Calculated properties

At the r2SCAN meta-GGA level, the vacancy-As pair (V(Si)–As(Si)) in 4H-SiC (remark: As_Si–v_Si can rearrange into a lower defect; v_Si(-4) may not be converged; v_Si can rearrange into a lower defect) shows a pairing energy for As(Si)⁺ + V(Si)⁴⁻ → (As(Si)-V(Si))³⁻ (energy released on pairing) of 1.82 eV.

According to r2SCAN with HSE06 band edges, Li on Sr's site in Sr9Cu2Zn4O14 in C2/m (site 4i at 0.19 0 0.07) (remark: further charges may be stable) has a no-phonon line energy for electron trapping by the defect in charge state 0 of 2.49 eV, a reorganization energy for electron capture by the q = 0 defect of 0.77 eV, an average vibrational quantum for electron capture by a centre of charge 0 of 56 meV, a S (Huang–Rhys, lower bound) for e⁻ capture at q = 0 of 13.8, a classical barrier for electron capture by multiphonon emission at a center of charge 0 of 0.96 eV and a PL peak position for radiative electron capture by the 0 charge state of 1.72 eV.